DFT results

Formula; System; Functional; Remark; Spin polarisation near the Fermi level [%]
L10 CoNi (110) surface; 8.6 Å film; DFT-PBEsol; doubtful; -74.20